Within PBE0@PBE, a sheet of WMoO6 (Pm) (2 layers) is found to have a computed band gap of 2.91 eV.
Within GGA-PBEsol, the (0 1 0) face of orthorhombic HfPdSi (Pnma) (3.8 Å film) is found to have a surface energy of 2.21 J/m2.